AlCu<sub>2</sub>GaTe<sub>4</sub> (102) [I-4, tetragonal] was studied in r²SCAN+rVV10, where its E<sub>surf</sub> equals 0.6 J m-2.
Within DFT (PBEsol), BaCa<sub>2</sub>NTe [P4/mmm, tetragonal] is found to have a total magnetic moment per atom of 0.0 μ_B/atom.
Mg<sub>2</sub>Si<sub>2</sub>TeY<sub>2</sub> (0001) [P6<sub>3</sub>/mmc, hexagonal] was studied in DFT (r2SCAN), where its non-dissociative NH<sub>3</sub> adsorption energy with the r2SCAN functional equals -0.90 eV.
N<sub>2</sub>Re<sub>5</sub>Ru [P2/m, monoclinic] was studied in DFT (r2SCAN), where its volume per atom equals 12 A^3/atom.
Within r²SCAN+rVV10, CdBe4Te5 [I-4] is found to have a modulus of rigidity (G) of 34 GPa and an E-modulus of 84 GPa.
AsClMg<sub>2</sub> [R-3m, rhombohedral] was studied in HSE06+D3, where its total magnetic moment per atom equals 0.0 μ_B/atom.
Within DFT (r2SCAN), CoFe<sub>2</sub>P<sub>3</sub>Re<sub>2</sub>W (110) [Pnma, orthorhombic] is found to have an E<sub>surf</sub> of 2.2 J m-2.
Within DFT (r2SCAN), Ag<sub>2</sub>Ba<sub>3</sub>O<sub>5</sub> [Cmcm, orthorhombic] is found to have a bulk modulus B<sub>0</sub> of 80 GPa.
HfPt<sub>5</sub>Sn<sub>2</sub> [I4/mmm, tetragonal] was studied in DFT (r2SCAN), where its mass density equals 14.27 g/cm3, its energy of cohesion equals 5.86 eV/atom and its total DOS at the Fermi energy equals 0.376 per eV per atom.
As<sub>4</sub>Be<sub>2</sub>SiSn [I-4, tetragonal] was studied in r²SCAN+rVV10, where its E<sub>f</sub> equals -0.3 eV/atom.
Ga<sub>3</sub>LiN<sub>2</sub>O<sub>2</sub> [Pmc2<sub>1</sub>, orthorhombic] was studied in hybrid DFT (HSE06), where its total magnetic moment per atom equals 0.0 μ_B/atom.
Within hybrid DFT (HSE06), BaPd<sub>2</sub>Se<sub>3</sub> [P4<sub>1</sub>2<sub>1</sub>2, tetragonal] is found to have a calculated E<sub>g</sub> (direct) of 1.50 eV and a calculated band gap with SOC of 1.26 eV.
Nd3Ni4As4 [Immm] was studied in DFT (r2SCAN), where its volume per atom equals 18 A^3/atom.
AsMo<sub>3</sub> [Pm-3n, cubic] was studied in DFT (r2SCAN), where its volume per atom equals 15 A^3/atom.
Within DFT (r2SCAN), a neutral oxygen vacancy in NbO<sub>4</sub>Tl [P2/c, monoclinic] is found to have a net moment change per monovacancy (ΔM<sub>vac</sub>) of 0.00 Bohr magnetons.
K<sub>4</sub>P<sub>2</sub>O<sub>6</sub>·4H<sub>2</sub>O (021) [Cc, monoclinic] was studied in DFT (r2SCAN), where its E<sub>surf</sub> equals 0.4 J m-2.